Computed values

DFT (PBEsol) predicts that Tl$_{\mathrm{Ga}}$ in ordered In$_{0.5}$Ga$_{0.5}$As (space group No. 166) (1/7 substitution) has a lattice parameter a of 3.923 Å, a ⟨d⟩ from the doped site to its 6 NNs of 2.878 Å and a change in average atomic volume of 2.033 %.
MS1 gives Y3Cu4Si2 (space group C2/m) a DOS near E$_F$ (about ±0.2 eV) of 0.404 states/eV per atom.
BLYP gives Pb$_{\mathrm{Y}}$ in YScAl$_2$N$_4$ (space group No. 160) (1/4 substitution) a net spin magnetisation per cell of 0.905 μ_B and a largest single-site spin moment (m$_{max}$) of 0.144 μ_B.
hybrid DFT (HSE06) gives a (010)-oriented surface of Mg$_2$Ag$_3$In (space group No. 65) (13.9 Å thick) (remark: doubtful: it includes the strain energy of another functional's geometry) a specific surface energy of 0.70 J m⁻².
DFT (r2SCAN) gives ordered In$_{0.25}$Al$_{0.5}$Ga$_{0.25}$P$_{0.75}$Sb$_{0.25}$ (space group No. 6) an E$_f$ of -0.42 eV per atom.
DFT (r2SCAN) predicts that Mg$_{\mathrm{Li}}$ in LiInP$_2$O$_7$ (space group No. 4) (1/6 substitution) (remark: doubtful: the cell isn't fully relaxed) has a net spin magnetisation per cell of 1 μ_B and a largest single-site spin moment (m$_{max}$) of 0.291 μ_B.
BEEF-vdW predicts that Ta$_8$In$_2$SnPbC$_4$ (space group No. 44) has a DOS near E$_F$ (about ±0.4 eV) of 0.459 states/eV per atom.
rVV10 gives a vanadium-for-Hf substitution (site 1 of 2) in ordered Hf$_{0.5}$Ti$_{0.5}$S$_{1.25}$Se$_{0.75}$ (space group No. 156) (1/8 substitution) (remark: doubtful: the moment doesn't fit the electron count, so bands are partly filled on this k-mesh) a DOS near E$_F$ (about ±0.4 eV) of 0.330 states/eV per atom, a spin polarisation near the Fermi level of 19.68 %, a net spin magnetisation per cell of 1.106 μ_B and a largest single-site spin moment (m$_{max}$) of 1.183 μ_B.